Calculated properties

PbZn3Se2Te2 (Pm) by LDA => cell volume per atom 26.7 Å^3/atom
W$_2$S$_3$Se (Cm), -1.5% uniaxial strain along [010], other dimensions held by HSE06@PBE => calculated band gap 1.33 eV
C14 Laves phase NbFe2 (P63/mmc), no spin by LDA => density of states N(E) averaged over approximately E$_F$ ± 0.4 eV 1.500 states/eV per atom
NaBiCl4, sheet, +2% biaxial strain in its plane by HSE06@PBE => calculated band gap 3.67 eV
AlB$_2$N$_3$ (R32) by rVV10 => m$_h$* (harmonic average over directions) 0.963 m₀
W5Mo2N7 (P-6m2) by PBEsol => cell volume per atom 10.1 Å^3/atom
MnCdSn$_2$O$_6$ (R3), on the lattice of CaCdSn2O6 by PBE (remark: doubtful) => density of states N(E) averaged over approximately E$_F$ ± 0.2 eV 0.040 states/eV per atom, spin polarization near E$_F$ 80.67 %
Li$_3$SbO$_4$ (P$\bar{4}$3m) by MACE-MPA-0+D3(BJ) (machine-learned potential) (remark: without LO-TO splitting) => highest-frequency Γ mode without LO–TO splitting 766 cm⁻¹
LaSb$_2$ (Cmce), +2.4% biaxial strain in the (001) plane by LAK (remark: doubtful) => density of states N(E) averaged over approximately E$_F$ ± 0.4 eV 0.392 states/eV per atom
sinoite (Si$_2$N$_2$O) by PBE => m$_h$* (harmonic average over directions) 2.328 m₀
Zn$_3$GeSSe$_2$Te, sheet by PBE => average distance from each atom to its closest neighbor 2.406 angstrom, thickness t measured between outermost atomic centres 3.595 angstrom, lattice parameter a 3.943 angstrom, b 10.47 angstrom, average nearest-neighbor distance at the 5-coordinate Zn site 2.802 angstrom
Zn$_5$S$_4$Te (R$\bar{3}$m) by PET-MAD-S 1.6 (machine-learned potential) => cell volume per atom 17.5 Å^3/atom
Y2Sc3N5 (C2/m), +2.4% shear strain between [001] and [010] by PBE => strain energy 3.037 meV/atom, shear stress 3.152 GPa
K$_2$Ge$_2$Se$_5$ (P2$_1$/m), +2.25% shear strain between [001] and [010] by PBE => electron band mass 0.37 m₀
MgZn$_2$O$_3$ (Cm), Cm order with 44% unlike pairs by MACE-MPA-0+D3(BJ) (machine-learned potential) => cell volume per atom 12.0 Å^3/atom
YLaAl$_2$O$_6$ (P2$_1$/c) by r2SCAN => average nearest-neighbor distance at the 4-coordinate La site 2.378 angstrom